[scalar-relativistic r2SCAN] pair of neutral Rh and Cs atoms in vacuum, lowest-energy electronic solution found, interaction potential in units of the bare nucleus–nucleus Coulomb energy (remark: not checked against measurements): screening function Φ(R = 1.4 Å) = 0.00164, screening function Φ(R = 1.5 Å) = 0.00107, screening function Φ(R = 1.6 Å) = 0.000670, screening function Φ(R = 1.8 Å) = 0.000196, screening function Φ(R = 2 Å) = -1.74e-05, screening function Φ(R = 2.2 Å) = -9.32e-05
[scalar-relativistic r2SCAN] pair of neutral Na and Tl atoms in vacuum, lowest-energy electronic solution found, interaction potential in units of the bare nucleus–nucleus Coulomb energy (remark: not checked against measurements): screening function Φ(R = 0.25 Å) = 0.166, screening function Φ(R = 0.3 Å) = 0.128, screening function Φ(R = 0.35 Å) = 0.101, screening function Φ(R = 0.4 Å) = 0.0807, screening function Φ(R = 0.45 Å) = 0.0652, screening function Φ(R = 0.5 Å) = 0.0529
[scalar-relativistic r2SCAN] pair of neutral C and Hg atoms in vacuum, lowest-energy electronic solution found, interaction potential in units of the bare nucleus–nucleus Coulomb energy (remark: not checked against measurements): screening function Φ(R = 0.5 Å) = 0.0558, screening function Φ(R = 0.6 Å) = 0.0377, screening function Φ(R = 0.7 Å) = 0.0252, screening function Φ(R = 0.8 Å) = 0.0169, screening function Φ(R = 0.9 Å) = 0.0115, screening function Φ(R = 1 Å) = 0.00787
[scalar-relativistic r2SCAN] pair of neutral F and Ni atoms in vacuum, lowest-energy electronic solution found, interaction potential in units of the bare nucleus–nucleus Coulomb energy (remark: not checked against measurements): screening function Φ(R = 0.4 Å) = 0.107, screening function Φ(R = 0.45 Å) = 0.0832, screening function Φ(R = 0.5 Å) = 0.0654, screening function Φ(R = 0.6 Å) = 0.0419, screening function Φ(R = 0.7 Å) = 0.0279, screening function Φ(R = 0.8 Å) = 0.0189
[scalar-relativistic r2SCAN] an isolated pair of neutral Cl and Nb atoms, lowest electronic state found, the interaction energy over the bare nuclei's repulsion (remark: not checked against measurements): screening function Φ(R = 1.2 Å) = 0.00593, screening function Φ(R = 1.3 Å) = 0.00403, screening function Φ(R = 1.4 Å) = 0.00264, screening function Φ(R = 1.5 Å) = 0.00162, screening function Φ(R = 1.6 Å) = 0.000867, screening function Φ(R = 1.8 Å) = -0.000160
[scalar-relativistic r2SCAN] pair of neutral F and I atoms in vacuum, lowest-energy electronic solution found, interaction potential in units of the bare nucleus–nucleus Coulomb energy (remark: not checked against measurements): screening function Φ(R = 0.2 Å) = 0.252, screening function Φ(R = 0.25 Å) = 0.194, screening function Φ(R = 0.3 Å) = 0.154, screening function Φ(R = 0.35 Å) = 0.125, screening function Φ(R = 0.4 Å) = 0.102, screening function Φ(R = 0.45 Å) = 0.0834
[scalar-relativistic r2SCAN] an isolated pair of neutral Sc and Ga atoms, lowest electronic state found, the interaction energy over the bare nuclei's repulsion (remark: not checked against measurements): screening function Φ(R = 0.5 Å) = 0.0621, screening function Φ(R = 0.6 Å) = 0.0398, screening function Φ(R = 0.7 Å) = 0.0270, screening function Φ(R = 0.8 Å) = 0.0193, screening function Φ(R = 0.9 Å) = 0.0141, screening function Φ(R = 1 Å) = 0.0102
[scalar-relativistic r2SCAN] pair of neutral B and Kr atoms in vacuum, lowest-energy electronic solution found, interaction potential in units of the bare nucleus–nucleus Coulomb energy (remark: not checked against measurements): screening function Φ(R = 0.4 Å) = 0.122, screening function Φ(R = 0.45 Å) = 0.0992, screening function Φ(R = 0.5 Å) = 0.0819, screening function Φ(R = 0.6 Å) = 0.0579, screening function Φ(R = 0.7 Å) = 0.0429, screening function Φ(R = 0.8 Å) = 0.0322
[scalar-relativistic r2SCAN] pair of neutral Zn and Bi atoms in vacuum, lowest-energy electronic solution found, interaction potential in units of the bare nucleus–nucleus Coulomb energy (remark: not checked against measurements): screening function Φ(R = 0.8 Å) = 0.0122, screening function Φ(R = 0.9 Å) = 0.00847, screening function Φ(R = 1 Å) = 0.00586
[scalar-relativistic r2SCAN] pair of neutral Si and Cl atoms in vacuum, lowest-energy electronic solution found, interaction potential in units of the bare nucleus–nucleus Coulomb energy (remark: not checked against measurements): screening function Φ(R = 0.9 Å) = 0.0267, screening function Φ(R = 1 Å) = 0.0200, screening function Φ(R = 1.1 Å) = 0.0142, screening function Φ(R = 1.2 Å) = 0.00947, screening function Φ(R = 1.3 Å) = 0.00580, screening function Φ(R = 1.4 Å) = 0.00308
[scalar-relativistic r2SCAN] pair of neutral Cr and Tl atoms in vacuum, lowest-energy electronic solution found, interaction potential in units of the bare nucleus–nucleus Coulomb energy (remark: not checked against measurements): screening function Φ(R = 0.3 Å) = 0.115, screening function Φ(R = 0.35 Å) = 0.0892, screening function Φ(R = 0.4 Å) = 0.0695, screening function Φ(R = 0.45 Å) = 0.0552, screening function Φ(R = 0.5 Å) = 0.0445, screening function Φ(R = 0.6 Å) = 0.0293
[scalar-relativistic r2SCAN] pair of neutral As and I atoms in vacuum, lowest-energy electronic solution found, interaction potential in units of the bare nucleus–nucleus Coulomb energy (remark: not checked against measurements): screening function Φ(R = 0.3 Å) = 0.123, screening function Φ(R = 0.35 Å) = 0.0975, screening function Φ(R = 0.4 Å) = 0.0783, screening function Φ(R = 0.45 Å) = 0.0620, screening function Φ(R = 0.5 Å) = 0.0499, screening function Φ(R = 0.6 Å) = 0.0339
[scalar-relativistic r2SCAN] an isolated pair of neutral B and As atoms, lowest electronic state found, the interaction energy over the bare nuclei's repulsion (remark: not checked against measurements): screening function Φ(R = 1.4 Å) = 0.000553, screening function Φ(R = 1.5 Å) = -0.000625, screening function Φ(R = 1.6 Å) = -0.00151
[scalar-relativistic r2SCAN] pair of neutral Ti and La atoms in vacuum, lowest-energy electronic solution found, interaction potential in units of the bare nucleus–nucleus Coulomb energy (remark: not checked against measurements): screening function Φ(R = 0.3 Å) = 0.130, screening function Φ(R = 0.35 Å) = 0.102, screening function Φ(R = 0.4 Å) = 0.0826, screening function Φ(R = 0.45 Å) = 0.0674, screening function Φ(R = 0.5 Å) = 0.0543, screening function Φ(R = 0.6 Å) = 0.0352
[scalar-relativistic r2SCAN] pair of neutral Ca and In atoms in vacuum, lowest-energy electronic solution found, interaction potential in units of the bare nucleus–nucleus Coulomb energy (remark: not checked against measurements): screening function Φ(R = 1.2 Å) = 0.00599, screening function Φ(R = 1.3 Å) = 0.00449, screening function Φ(R = 1.4 Å) = 0.00336, screening function Φ(R = 1.5 Å) = 0.00251, screening function Φ(R = 1.6 Å) = 0.00187, screening function Φ(R = 1.8 Å) = 0.00103
[scalar-relativistic r2SCAN] pair of neutral He and Ba atoms in vacuum, lowest-energy electronic solution found, interaction potential in units of the bare nucleus–nucleus Coulomb energy (remark: not checked against measurements): screening function Φ(R = 2.4 Å) = 0.000677, screening function Φ(R = 2.6 Å) = 0.000538, screening function Φ(R = 2.8 Å) = 0.000460, screening function Φ(R = 3 Å) = 0.000405, screening function Φ(R = 3.25 Å) = 0.000339, screening function Φ(R = 3.5 Å) = 0.000270
[scalar-relativistic r2SCAN] an isolated pair of neutral O and Ag atoms, lowest electronic state found, the interaction energy over the bare nuclei's repulsion (remark: not checked against measurements): screening function Φ(R = 0.5 Å) = 0.0701, screening function Φ(R = 0.6 Å) = 0.0457, screening function Φ(R = 0.7 Å) = 0.0300, screening function Φ(R = 0.8 Å) = 0.0202, screening function Φ(R = 0.9 Å) = 0.0137, screening function Φ(R = 1 Å) = 0.00921
[scalar-relativistic r2SCAN] pair of neutral Co and Hf atoms in vacuum, lowest-energy electronic solution found, interaction potential in units of the bare nucleus–nucleus Coulomb energy (remark: not checked against measurements; r2SCAN's free Co atom has a configuration that isn't the lowest in CCSD(T); lacks spin-orbit coupling, which matters here): screening function Φ(R = 1.6 Å) = 1.91e-05, screening function Φ(R = 1.8 Å) = -0.000162, screening function Φ(R = 2 Å) = -0.000205
[scalar-relativistic r2SCAN] pair of neutral Te and Hf atoms in vacuum, lowest-energy electronic solution found, interaction potential in units of the bare nucleus–nucleus Coulomb energy (remark: not checked against measurements; lacks spin-orbit coupling, which matters here): screening function Φ(R = 1.8 Å) = 0.000272, screening function Φ(R = 2 Å) = 1.44e-05, screening function Φ(R = 2.2 Å) = -0.000125, screening function Φ(R = 2.4 Å) = -0.000191
[scalar-relativistic r2SCAN] pair of neutral Ar and Lu atoms in vacuum, lowest-energy electronic solution found, interaction potential in units of the bare nucleus–nucleus Coulomb energy (remark: not checked against measurements): screening function Φ(R = 2.2 Å) = 0.000205, screening function Φ(R = 2.4 Å) = 0.000122, screening function Φ(R = 2.6 Å) = 7.38e-05, screening function Φ(R = 2.8 Å) = 4.61e-05, screening function Φ(R = 3 Å) = 2.93e-05, screening function Φ(R = 3.25 Å) = 1.62e-05
[scalar-relativistic r2SCAN] an isolated pair of neutral Be and Ga atoms, lowest electronic state found, the interaction energy over the bare nuclei's repulsion (remark: not checked against measurements): screening function Φ(R = 0.1 Å) = 0.490, screening function Φ(R = 0.125 Å) = 0.426, screening function Φ(R = 0.15 Å) = 0.371, screening function Φ(R = 0.2 Å) = 0.282, screening function Φ(R = 0.25 Å) = 0.217, screening function Φ(R = 0.3 Å) = 0.171
[scalar-relativistic r2SCAN] an isolated pair of neutral F and Bi atoms, lowest electronic state found, the interaction energy over the bare nuclei's repulsion (remark: not checked against measurements): screening function Φ(R = 0.6 Å) = 0.0367, screening function Φ(R = 0.7 Å) = 0.0251, screening function Φ(R = 0.8 Å) = 0.0175
[scalar-relativistic r2SCAN] pair of neutral Mo and La atoms in vacuum, lowest-energy electronic solution found, interaction potential in units of the bare nucleus–nucleus Coulomb energy (remark: not checked against measurements; r2SCAN's free La atom has a configuration that isn't the lowest in CCSD(T)): screening function Φ(R = 1.8 Å) = 0.000105, screening function Φ(R = 2 Å) = -9.25e-05, screening function Φ(R = 2.2 Å) = -0.000159
[scalar-relativistic r2SCAN] pair of neutral Ti and Ni atoms in vacuum, lowest-energy electronic solution found, interaction potential in units of the bare nucleus–nucleus Coulomb energy (remark: not checked against measurements; r2SCAN's free Ti atom has a configuration that isn't the lowest in CCSD(T)): screening function Φ(R = 1.4 Å) = 0.000681, screening function Φ(R = 1.5 Å) = 0.000208, screening function Φ(R = 1.6 Å) = -9.62e-05, screening function Φ(R = 1.8 Å) = -0.000422